Calculated properties

Within HSE06 hybrid DFT, the (100) face of In₃Sn [I4/mmm, No. 139] (film thickness 9.4 Å) is found to have a theoretical E_gap of 0.00 eV.